Q: What does rev-vdW-DF2 give for the reaction TiCl4* + H* → TiCl3* + HCl* on Si-terminated C54-TiSi2(111) precovered with 17.6 H per nm² (1.36 nm² cell) (remark: this method missed its lab check on clean surfaces' barriers; the surface itself rearranges; the layer has a lower arrangement that the search missed; the barrier may be too high, as the path starts above the reactants' lowest state; the layer rearranges into a higher form than its reference, and a lower one may exist; the search may have missed a lower arrangement of the layer; may include a further rebuilding of the surface)?
A: The ETS − EIS, with the reactants adsorbed separately as the initial state is 1.92 eV.

Task: estimate the RPBE//rev-vdW-DF2 result for the reaction Ru(Me-amd)2(CO)2* + O* → Ru(CH3NC(CH3)NCH2)(Me-amd)(CO)2* + OH* on Ru(10-15) precovered with 5.9 O per nm² (1.69 nm² cell, Me-amd: N,N'-dimethylacetamidinate) (remark: the layer rearranges into a higher form than its reference, and a lower one may exist; the search may have missed a lower arrangement of the layer).
Answer: ETS − EIS, with the reactants adsorbed separately as the initial state 1.50 eV

Q: What does r2SCAN+rVV10//rev-vdW-DF2 give for the reaction Ir(MeCp)(cod)* + O* → Ir(cyclo[C(CH2)CHCHCHCH])(cod)* + OH* on Ir(111) precovered with 7.4 O per nm² (1.61 nm² cell, cod: 1,5-cyclooctadiene) (remark: the same calculation in rev-vdW-DF2 missed its lab check on clean surfaces' barriers; includes a transfer of charge that depends on the cell, and is probably overstated; the barrier may be too high, as the path starts above the reactants' lowest state)?
A: The ETS − EIS, with the reactants adsorbed separately as the initial state is 1.23 eV.

Q: What does RPBE//rev-vdW-DF2 give for C2H4* + O* -> CH2CH* + OH* on Rh (100)?
A: The ETS − EIS, with the reactants adsorbed separately as the initial state is 1.14 eV.

Q: What does optB88-vdW//rev-vdW-DF2 give for the reaction Ni(tmeda)Cl* + Al(CH3)3Cl* → Ni(tmeda)(CH3)Cl* + Al(CH3)2Cl* on Al-terminated NiAl(100) (tmeda: tetramethylethylenediamine) (remark: the same calculation in rev-vdW-DF2 missed its lab check; a bond is so stretched that an adsorbate may be little more than its pieces; close to its periodic image, so may depend on the cell's size; the barrier may be far too high, as the path may not begin at the reactant's lowest pose; only an estimate, as no saddle converged)?
A: The ETS − EIS, with the reactants adsorbed separately as the initial state is 0.86 eV.

Task: estimate the r2SCAN+rVV10//rev-vdW-DF2 result for the reaction Zr(C2H5)Cl3* + H* → ZrCl3* + C2H6* on Al-terminated D023-ZrAl3(110) (remark: the same calculation in rev-vdW-DF2 missed its lab check; the saddle is only one stage's, and another may be higher; DFT didn't follow the whole path).
Answer: ETS − EIS, with the reactants adsorbed separately as the initial state 0.84 eV

Q: What does r2SCAN+rVV10//rev-vdW-DF2 give for the reaction Mo(N(CH3)2)4* + H* → Mo(N(CH3)2)3* + HN(CH3)2* on Mo(321) (remark: the same calculation in rev-vdW-DF2 missed its lab check; the barrier may be far too high, as the path may not begin at the reactant's lowest pose; only an estimate, as no saddle converged)?
A: The ETS − EIS, with the reactants adsorbed separately as the initial state is 1.05 eV.

Q: What does optB88-vdW//rev-vdW-DF2 give for the reaction Hf(MeCp)(NH)* + H* → Hf(NH)* + MeCpH* on Hf/N-terminated HfN(100) (MeCpH: 1-methylcyclopentadiene) (remark: the same calculation in rev-vdW-DF2 missed its lab check; the saddle is only one stage's, and another may be higher; a lower path, on which other bonds change too, may exist; DFT didn't follow the whole path)?
A: The ETS − EIS, with the reactants adsorbed separately as the initial state is 2.21 eV.

Q: What does rev-vdW-DF2 give for the surface step TiBr4* + H* → TiBr3* + HBr* on the Al-terminated Al3Ti(110) surface carrying 17.1 preadsorbed H per nm² (slab cell with a surface area of 1.4 nm²) (remark: this method missed its lab check on clean surfaces' barriers; the barrier may be too high, as the path starts above the reactants' lowest state; the layer rearranges into a higher form than its reference, and a lower one may exist; the search may have missed a lower arrangement of the layer)?
A: The ETS − EIS, with the reactants adsorbed separately as the initial state is 2.48 eV.

Task: estimate the rev-vdW-DF2 result for RuCl2(CO)3* + Al* → AlCl* + RuCl(CO)3* on RuAl(110) (mixed Al/Ru termination) (remark: this method missed its lab check).
Answer: ETS − EIS, with the reactants adsorbed separately as the initial state 0.44 eV

Task: estimate the RPBE//rev-vdW-DF2 result for the reaction Zr(CH3O)* + H* → Zr* + CH3OH* on Si-terminated ZrSi2(021) (axes c < a < b) (remark: the path's real top is probably higher; only an estimate, as no saddle converged).
Answer: ETS − EIS, with the reactants adsorbed separately as the initial state 2.19 eV

Q: What does RPBE//rev-vdW-DF2 give for the reaction Si3H8* + Cl* → SiH3SiH2SiH2* + HCl* on Ni-terminated δ-Ni2Si(100) (axes b < a < c) precovered with 5.7 Cl per nm² (slab cell with a surface area of 1.05 nm²) (remark: an adsorbed state may be short-lived; it may split as it lands; the barrier may be too high, as the path starts above the reactants' lowest state; the layer rearranges into a higher form than its reference, and a lower one may exist; close to its periodic image, so may depend on the cell's size)?
A: The ETS − EIS, with the reactants adsorbed separately as the initial state is 2.37 eV.

Task: estimate the r2SCAN+rVV10//rev-vdW-DF2 result for the reaction of Pt(acac)2* with H* to form Pt(acac)* and Hacac* on the Pt(111) surface (Hacac: acetylacetone (enol), acac: acetylacetonate) (remark: the same calculation in rev-vdW-DF2 missed its lab check; the saddle is only one stage's, and another may be higher; DFT didn't follow the whole path).
Answer: ETS − EIS, with the reactants adsorbed separately as the initial state 1.47 eV

Task: estimate the optB88-vdW//rev-vdW-DF2 result for adsorbed MoF6 reacting with adsorbed Si to give adsorbed MoF5 plus adsorbed SiF on the Si-terminated (110) surface of Mo3Si precovered with 8.9 Si per nm² (slab cell with a surface area of 1.35 nm²) (remark: the same calculation in rev-vdW-DF2 missed its lab check on clean surfaces' barriers; the barrier may be far too high, as the path may not begin at the reactant's lowest pose; the barrier may be too low, as DFT didn't follow the whole path; DFT didn't follow the whole path).
Answer: ETS − EIS, with the reactants adsorbed separately as the initial state 1.24 eV

Q: What does optB88-vdW//rev-vdW-DF2 give for MoF2* + H* → MoF* + HF* on Mo/Si-terminated tetragonal MoSi2(110) (remark: the same calculation in rev-vdW-DF2 missed its lab check; the saddle is only one stage's, and another may be higher; DFT didn't follow the whole path)?
A: The ETS − EIS, with the reactants adsorbed separately as the initial state is 1.45 eV.

Q: What does r2SCAN+rVV10//rev-vdW-DF2 give for the W(CH3)6* + H* → W(CH3)5* + CH4* step on Si-terminated WSi2(112) (tetragonal phase) at 7.2 nm⁻² H precoverage (slab cell with a surface area of 1.24 nm²) (remark: the same calculation in rev-vdW-DF2 missed its lab check on clean surfaces' barriers; the layer rearranges into a higher form than its reference, and a lower one may exist)?
A: The ETS − EIS, with the reactants adsorbed separately as the initial state is 0.51 eV.

Task: estimate the RPBE//rev-vdW-DF2 result for the reaction TaCl5* + Si* → TaCl4* + SiCl* on Si-terminated TaSi2(10-12) precovered with 11.8 Si per nm² (1.53 nm² cell) (remark: a ligand has nearly left the adsorbed molecule; the surface itself rearranges).
Answer: ETS − EIS, with the reactants adsorbed separately as the initial state 0.57 eV

Q: What does rev-vdW-DF2 give for the reaction iPr-dad* + O* → CH3CH(CH3)NCHCHNC(CH3)CH3* + OH* on Ni(111) (iPr-dad: 1,4-diisopropyl-1,4-diazabutadiene) (remark: this method missed its lab check)?
A: The ETS − EIS, with the reactants adsorbed separately as the initial state is 1.03 eV.

Task: estimate the r2SCAN+rVV10//rev-vdW-DF2 result for the reaction HfI4* + H* → HfI3* + HI* on Si-terminated HfSi(210) (axes b < c < a) (remark: the same calculation in rev-vdW-DF2 missed its lab check).
Answer: ETS − EIS, with the reactants adsorbed separately as the initial state 2.11 eV

Task: estimate the optB88-vdW//rev-vdW-DF2 result for the reaction Cu(hfac)(vtms)* + H* → Cu(vtms)* + Hhfac* on Al/Cu-terminated θ-CuAl2(101) (Hhfac: hexafluoroacetylacetone (enol), hfac: hexafluoroacetylacetonate, vtms: vinyltrimethylsilane, SiC5H12) (remark: the same calculation in rev-vdW-DF2 missed its lab check; only an estimate, as no saddle converged).
Answer: ETS − EIS, with the reactants adsorbed separately as the initial state 0.84 eV